r²SCAN run on Al located at the Σ5 (001) twist grain boundary of bcc Mo, most favorable segregation site, 1 solute per 0.99 nm² finished: shortest Al-Mo distance from the solute = 2.56 angstrom, atomic volume of the Al solute (Voronoi) = 15.7 Å³